First-principles data

- MgCdSTe in Amm2: MS-B86bl electronic density of states near the Fermi level (within about 0.2 eV) 0.136 states/eV per atom
- ZnPbF6 in P-3: WC (remark: doubtful: it includes the strain energy of another functional's geometry) E_form -2.0 eV per atom
- TiGaBr6 in R-3: DFT-LDA average volume per atom 25 Å³ per atom
- Ti2PdSb3 in P-4m2: PET-OMat-S (machine-learned potential) average volume per atom 20 Å³ per atom